First-principles data

Within DFT (r2SCAN), SnTiZrPb3O9 (space group Cm) (-0.5% biaxial strain in the (010) plane) is found to have an a of 10.10 angstrom, a lattice parameter b of 5.748 angstrom, a lattice constant c of 7.050 angstrom, a ρ_calc of 8.309 g/cm3, an avg. NN distance r_NN of 2.070 angstrom and a shortest center-to-vertex distance in the Sn coordination polyhedron of 2.007 angstrom.
BaNbSb2 (barium niobium antimonide) (space group R-3m) was studied in HISS, where its electronic density of states near the Fermi level (within about 0.2 eV) equals 0.574 states/eV per atom and its average Fermi velocity equals 3.974 10⁵ m/s.